First-principles data

RPBE on rescaled rev-vdW-DF2 geometries predicts that B in place of one Rh atom 3.7 Å below the Rh(100) surface (B relaxes off the site) (remark: the same calculation in rev-vdW-DF2 missed its lab check on pure metals) has a substitution energy (B taken from gaseous BH3 minus 3/2 H2, Rh returned to solid Rh) of 0.26 eV.

DLPNO-CCSD(T)/CBS//B3LYP-D4 plus ωB97M-V/SMD solvation gives Si-Cl scission by OH⁻ (aq., SiH2(SiH3)-Cl cluster for post-halogen-etch Si) (3 extra explicit H2O, [etchant] = 1 M, direct route, no adduct) (remark: this method missed its lab check) a Gibbs energy of the reactant complex relative to the separated reactants (25 °C) of 31.4 kJ/mol and a Gibbs energy of the product complex relative to the separated reactants (25 °C) of -87.0 kJ/mol.

LDA gives the anatase polymorph of TiO2 with substitution of 1 Ti by La and 1 O by F in every 8 formula units (stress-free, lowest-energy arrangement identified) (remark: the same calculation in r2SCAN+rVV10 missed its lab check; the rutile cell is partly reconstructed; these methods wrongly put other TiO2 phases below rutile) an energy relative to the rutile phase of -77.5 meV per formula unit.

rev-vdW-DF2 gives the surface reaction CH3CH* → CH3* + CH* on the Si termination of TiSi(210) indexed with b < c < a (remark: not checked against measurements) a reaction energy (each species adsorbed separately) of 0.56 eV.

rev-vdW-DF2 gives an adsorbate layer of CH3C on NbSi2(10-12) with Si termination (simulation cell of 1.53 nm² in the surface plane) (remark: the surface itself rearranges) a work function (6.5 per nm²) of 3.76 eV, a mean Bader charge per adsorbate (6.5 per nm²) of -1.62 e, a work function (7.8 per nm²) of 3.61 eV, a mean Bader charge per adsorbate (7.8 per nm²) of -1.59 e, a work function (9.8 per nm²) of 3.65 eV and a mean Bader charge per adsorbate (9.8 per nm²) of -1.56 e.

r2SCAN predicts that a N dopant on an O site paired with H at an interstitial site in monoclinic indium gallium zinc oxide in P2/m, no. 10 (cations ordered, energetically most favourable configuration at each charge) (remark: not checked against measurements) has a relaxation volume (charge 0) of 4.6 Å³, a slope of the formation energy with tensile biaxial strain in the (001) plane (charge 0) of 5 meV/% and a slope of the formation energy with tensile strain under uniaxial stress along [100] (charge 0) of 3 meV/%.

r2SCAN on HSE06 geometries gives an As dopant on a Si site paired with a B dopant on a Si site in low quartz (silicon dioxide) (charge -1, spin 1/2, about C1 symmetry, nucleus: O with 1 B at 1.46 Å and 1 Si at 1.60 Å, 3.9 Å from the atom with the most spin) (remark: this charge is never the stable one) a quadrupole coupling eQVzz/h of ¹⁷O of -5.45 MHz and a net spin on the atom (in its Voronoi cell) of 0.032 electrons.

optB88-vdW//rev-vdW-DF2 gives a MeCp overlayer on Ir(111) (simulation cell of 1.03 nm² in the surface plane) (remark: not checked against measurements; a forced packing, past saturation) a mean formation energy per adsorbate (3.9 per nm², against CH4(g) and H2(g)) of 5.42 eV.

r2SCAN on HSE06 geometries predicts that Fe at an interstitial site in zinc-blende SiGe (an ordered alloy, charge +1, spin 3/2, about C3v symmetry, nucleus: Ge with 4 Si at 2.40 to 2.44 Å and 1 Fe at 2.84 Å, 2.84 Å from the atom with the most spin, mean of 3 alike) has a net spin on the atom (in its Voronoi cell) of -0.019 electrons.

r2SCAN gives heavily N-doped diamond (Fd-3m, doping concentration 2.8 × 10²¹ cm⁻³, 1.56% of C lattice sites) (periodic impurity array (q = 0), undoped r2SCAN latt. params., site sym. 3m, w/o SOC) (remark: not checked against measurements) a calculated mean energy of the majority-spin impurity band in the gap (above the valence band edge) of 2.29 eV, a calculated bottom of the majority-spin impurity band in the gap (above the valence band edge) of 1.87 eV, a calculated top of the majority-spin impurity band in the gap (above the valence band edge) of 2.45 eV, a filling of the majority-spin impurity band in the gap of 100 %, a share on N of the majority-spin impurity band in the gap of 27 % and a share on N's neighbors of the majority-spin impurity band in the gap of 47 %.

HSE06 on r2SCAN+rVV10 geometries gives layered hexagonal AlN doped with 8.33 cat% In, held flat (epitaxially strained to the (0001) plane of the wurtzite phase at +2% biaxial strain, single Al44In4N48 SQS) (remark: not checked against measurements) an energy relative to the wurtzite film of 324.1 meV per formula unit.

HSE06 (partly with r2SCAN force constants) + T-matrix and Boltzmann transport gives P on As's site in zinc-blende GaAs in F-43m (neutral, 1e20 defects/cm³) (remark: the same calculation in r2SCAN missed its lab check) a lattice thermal conductivity at 200 K of 62.1 W/(m K), a lattice thermal conductivity at 400 K of 29.8 W/(m K) and a lattice thermal conductivity at 600 K of 19.2 W/(m K).

transition-state theory on RPBE//r2SCAN+rVV10 predicts that the ligand transfer F* + SiCl2(CH3)2 → Cl* + SiFCl(CH3)2, which hands Cl to a top Sc atom (originally bonded to 5 F) on ScF3(100) at its fivefold site (1.62 nm² cell) (remark: r2SCAN+rVV10 missed its lab check on barriers) has a log10 of the rate of crossing the barrier in s⁻¹ (from the gas at 1 Torr, per free site, 150 °C) of -16.0, a log10 of the rate of crossing the barrier in s⁻¹ (from the gas at 1 Torr, per free site, 250 °C) of -13.2 and a log10 of the rate of crossing the barrier in s⁻¹ (from the gas at 1 Torr, per free site, 350 °C) of -11.3.

PBEsol gives Sc3GaC in Pm-3m (r2SCAN structure) (remark: its Fermi surface is small, so slight doping could change this greatly) a ballistic conductance per area (across the (001) plane) of 0.0298 ×10¹⁵ S/m², a ballistic conductance per area (across the (110) plane) of 0.0271 ×10¹⁵ S/m² and a ballistic conductance per area (across the (111) plane) of 0.0274 ×10¹⁵ S/m².

PBEsol ΔSCF on r2SCAN+rVV10 geometries gives a Mg atom (bonded to 6 C, and to 2 N of the surface) of intact adsorbed MgCp2 on amorphous Si3N4 with 4.3 NH2 and 4.3 NH per nm² (coverage 0.86 per nm²) (remark: not checked against measurements; one small patch, and a learned potential made the glass; the surface is metastable, as it has a lower form; partly dissociated, with a bond stretched by over 18%) a core-level Mg 2p3/2 binding-energy shift (relative to Mg bonded to 10 C in gaseous MgCp2) of -2.49 eV.

B2GP-PLYP-D3(BJ)//ωB97X-D3(BJ) predicts that the gas-phase dissociative ionization e⁻ + SnMe3(tBu) → SnMe3⁺ + tBu + 2 e⁻ (remark: not checked against measurements) has a thermochemical threshold energy at 0 K of 8.90 eV.

ωB97M-V/SMD//B3LYP-D4 gives the aqueous HCl + Si(OH)3(N(SiH3)2) reaction that gives SiCl(OH)3 + SiH3(NHSiH3) (1 mol dm⁻³ in pure water, undissociated forms, no explicit solvent) (remark: checked against only a few measurements) a Gibbs energy of reaction at 25 °C of -29.9 kJ/mol and an electronic energy of reaction of -22.1 kJ/mol.

r2SCAN+rVV10 gives single Rh atom on freestanding 1H-phase MoTe2 monolayer with two Te vacancies on opposite faces at nearest sites (relaxed adsorption geometry) a Bader charge of Rh of -0.27 e, a Hirshfeld moment of Rh of 0.79 μB, a net spin moment of 1 μB and a shortest Rh-Mo distance of 2.57 Å.

rev-vdW-DF2 predicts that SiHF2_ads → SiHF_ads + F_ads on silicon-terminated tetragonal MoSi2(112) (remark: the saddle is mainly another motion than the bond's breaking) has a F-Si distance in the transition state (breaking bond) of 1.66 Å, a magnitude of the transition state's imaginary frequency (rigid slab) of 23 cm-1, a net Bader charge on the adsorbate in the transition state of -0.28 e and a zero-point correction to the forward barrier of -0.01 eV.

RPBE predicts that O vacancy in the vicinity of the a-InGa3Zn2O8/a-Al2O3 interface (0.3 Å into the amorphous InGa3Zn2O8 from interface 1, total charge 0, reaction: the O vacancy + H2 → 2 H on its cations) (remark: one path at one site in one model; the products have a lower arrangement; not checked against measurements) has an energy of the final state relative to the neutral site alone and H2 in the gas of 1.62 eV.

transition-state theory on r2SCAN+rVV10 gives the reaction Hf(NMe2)4 → C8H23HfN4* + H* (by C-H scission; Hf(NMe2)4 = tetrakis(dimethylamido)hafnium) at a full inhibitor layer of diethyl sulfide (bound by Et2S → C2H5S* + C2H5*; 2.7 per nm²), less one molecule per cell, on bare W(110) surface (1.48 nm² supercell, gas pressure 10 Pa) (remark: not checked against measurements; an unconfirmed saddle; the inhibitors move aside, over an unknown barrier; with estimated vibrations) a Arrhenius activation energy of the reaction from the adsorbed state (250 °C) of 0.37 eV, a log10 of the prefactor of the reaction from the adsorbed state in s⁻¹ (250 °C) of 8.5, a log10 of the rate constant of the reaction from the adsorbed state in s⁻¹ (250 °C) of 4.9, a log10 of the reverse rate constant in s⁻¹ (250 °C) of 4.6 and a log10 of the reaction probability per collision (250 °C) of -5.8.

r2SCAN molecular dynamics predicts that one impact of a neutral 6.8 eV Xe atom on bare Pt(111) surface (incident axis tilted 30° from the surface normal, two top-layer Pt atoms 1.38 and 1.86 Å off axis, slab T = 0 K, depth from the top host atom (+ below, − above)) (remark: one trajectory, not a mean) has a kinetic energy of the slab (at 1.3 fs) of 0.00 eV, a kinetic energy of the slab (at 24 fs) of 0.00 eV, a kinetic energy of the slab (at 44.4 fs) of 0.00 eV, a kinetic energy of the slab (at 65 fs) of 0.01 eV, a kinetic energy of the slab (at 87.6 fs) of 0.32 eV and a kinetic energy of the slab (at 93.2 fs) of 0.70 eV.

HSE06 ΔSCF on r2SCAN+rVV10 geometries predicts that a Hf atom (in C4H13HfN2; bonded to H and 2 N, and to 2 O of the surface) of the adsorbed product of the step O-Hf(NMe2)3* → O-HfH(NMe2)2* + MeN=CH2 (earlier: Hf(NMe2)4 binds at O-H and loses NMe2 as HNMe2) on hydroxylated monoclinic HfO2 (-111) facet with 2.3 terminal OH and 2.3 μ-OH groups per nm² (0.76 nm⁻² coverage) (remark: not checked against measurements; the product may have lower forms; less sure for a transition metal in a compound) has a core-level Hf 4f7/2 binding-energy shift (relative to Hf bonded to 4 N in gaseous Hf(NMe2)4) of 0.36 eV.

ωB97M-V/C-PCM//B3LYP-D4 predicts that H3PO4 attack on an In(OH)F(H2O)-OIn(OH)2(H2O) cluster representing In2O3 with In–O bond rupture in aqueous medium (pathway with the entering group first bound to the metal, at 1 M etchant with 3 more explicit waters) (remark: this method missed its lab check; the metal has fewer neighbors than in many solids, so may react far more easily than its film; the metal may hold too few waters; ωB97M-V's barriers on metals are below measured ones; forms with a further bridge, which can be much lower, were left out) has a Gibbs energy barrier at 25 °C (largest rise from the reactants or any minimum reached first) of 57.7 kJ/mol and a log10 of the Eyring rate per bond in s⁻¹ (25 °C, 1 mol/L of etchant) of 2.7.

r2SCAN+rVV10//rev-vdW-DF2 predicts that the reaction MoO(OH)Br2* → MoO2Br2* + H* on Mo(321) (remark: the same calculation in rev-vdW-DF2 missed its lab check) has an activation barrier from the adsorbed reactant of 0.58 eV.

r2SCAN-D4//PBE0-D3(BJ) predicts that the gas-phase reaction SiCl3(StBu) → SiCl3(SH) + Me2C=CH2 (remark: not checked against measurements) has an activation enthalpy at 298 K (one step) of 154.5 kJ/mol.

PBEsol on HSE06 geometries gives a F dopant on an O site paired with a missing Sn atom in rutile stannic oxide in P42/mnm, no. 136 (charge -2, spin 1/2, about C1 symmetry, nucleus: Sn with 6 O at 1.97 to 2.10 Å, 5.05 Å from the atom with the most spin) a net spin on the atom (in its Voronoi cell) of -0.001 electrons.

HSE06 on r2SCAN+rVV10 geometries predicts that a slab model of the orthorhombic Pca21 ZrO2 (100) surface (free-standing, 8 cation layers) (bulk P along [001], H2O surface density of 2 per 26 Å² on each of the two faces) (remark: not checked against measurements) has an energy relative to the bulk monoclinic (P21/c) phase and free H2O at 0 K of 59.9 meV per cation and an energy of the crystal that it was cut from relative to the bulk monoclinic (P21/c) phase of 62.7 meV per cation.

B2GP-PLYP-D3(BJ)//ωB97X-D3(BJ) predicts that the gas-phase dissociative electron attachment e⁻ + BMe(NH2) → BMe + NH2⁻ (remark: not checked against measurements) has a thermochemical threshold energy at 0 K of 3.99 eV.

r2SCAN with semicore states gives a Ga atom (bonded to 4 O at 1.82 to 1.87 Å) (the highest in coupling of 3 such) in amorphous In-Ga oxide (In:Ga = 1:1) (defect-free, quenched sample 4) (remark: such values missed their lab check; a learned potential made the glass) a quadrupole coupling C_Q of ⁷¹Ga of 20.4 MHz.

HSE06 on r2SCAN+rVV10 geometries predicts that wurtzite GaN with Sc on 25% of the cation sites ((0001) film at -1% biaxial strain, one quasi-random Ga36Sc12N48 cell, lowest unconstrained path found for polarization reversal in 48 formula units) has a calculated band gap (at the transition state) of 3.46 eV.

PBEsol + Boltzmann transport with a constant mean free path gives hexagonal SrCu in P63/mmc, no. 194 (cell and coordinates from the r²SCAN meta-GGA) (remark: not checked against measurements; without dispersion, so weakly bound layers or chains may lie too far apart) a transverse orbital magnetoresistance Δρ/ρ (averaged over three axes, with field times mean free path at 100 T nm) of 3.0 %, a transverse orbital magnetoresistance Δρ/ρ (averaged over three axes, with field times mean free path at 1000 T nm) of 74 %, a longitudinal orbital magnetoresistance Δρ/ρ (averaged over three axes, with field times mean free path at 100 T nm) of 1.1 % and a longitudinal orbital magnetoresistance Δρ/ρ (averaged over three axes, with field times mean free path at 1000 T nm) of 22 %.